Calculated properties

| Formula | Space group | Method | Calculated band gap [eV] |
|---|---|---|---|
| Ga<sub>4</sub>AlPN<sub>6</sub> | R3 | DFT-PBEsol | 1.58 |